We ran r²SCAN+rVV10 shifted to the HSE06 gap on Rb2Cr2TiSe6 in C2/m and found that its index of refraction for a-polarized light (589 nm) is 2.83, its refractive index nb at 589 nm is 2.88 and its refractive index n for 589 nm light polarised normal to (001) is 2.78.